{"formula": "MnRhTe", "sg": "F-43m, #216", "xc": "r2SCAN", "volume [Å³ per atom]": 19.3}
{"formula": "Ti5Ni4Ir", "sg": "P4/mmm, #123", "xc": "r2SCAN", "wavelength (dip in reflectance) [nm]": 610, "reflectance (dip in reflectance) [%]": 38}
{"formula": "BiIn3Te4", "sg": "I4/mmm, #139", "xc": "r²SCAN+rVV10", "nearest neighbours (In–Te) [Å]": 3.12, "nearest neighbours (Bi–Te) [Å]": 3.13}
{"formula": "BaSrGeO4", "sg": "P2_12_12_1, #19", "xc": "r2SCAN", "elastic constant (C44) [GPa]": 39.0, "elastic constant (C55) [GPa]": 47.5, "elastic constant (C66) [GPa]": 33.0}